DFT results

| compound | symmetry | method | energy of mixing from MgPd5Al2 and MgPd5Ga2 in the I4/mmm structure [meV/atom] |
|---|---|---|---|
| GaAlPd5Mg | Fmm2, #42 | PET-OMat-S (machine-learned potential) | 0.153 |